| Crystal | Symmetry | Method | Remark | Result |
|---|---|---|---|---|
| La2PdNi3Ga4 | No. 115 | PBEsol | - | electronic density of states near the Fermi level (within about 0.4 eV) 0.753 states/eV per atom |
| WV3SeTe7 | No. 160 | HSE06 | doubtful: the cells may be in different spin or electronic states, so their differences needn't come from the stated change | electronic density of states near the Fermi level (within about 0.4 eV) 0.170 states/eV per atom; spin polarization near the Fermi level 18.86 %; maximum site-projected spin moment 1.467 μ_B |